Calculated properties

r²SCAN+rVV10 predicts that H2 adsorbed on amorphous HfO2 with 6.7 OH per nm², carrying the product of O-H* + Mo(NMe2)4 → O-Mo(NMe2)3* + HNMe2 (1.19 nm² cell) (remark: one patch of a glass that a learned potential made; the precursor's own reaction is doubtful) has a change in the cell's dipole moment on adsorption (positive if its positive end points outward) of -0.02 e Å, a zero-point correction to the adsorption energy of 0.07 eV and a harmonic entropy of adsorption (250 °C, 1 bar) of -87 J/(mol K).
r²SCAN+rVV10 gives bis(N,N'-diisopropylacetamidinato)cobalt adsorbed on bare TiN(100) (1.78 nm² cell) (remark: the adsorbed molecule has a nearly broken bond) a change in the cell's dipole moment on adsorption (positive if its positive end points outward) of 0.42 e Å, a change in work function on adsorption of -0.44 eV, a zero-point correction to the adsorption energy of 0.06 eV and a harmonic entropy of adsorption (250 °C, 1 bar) of -300 J/(mol K).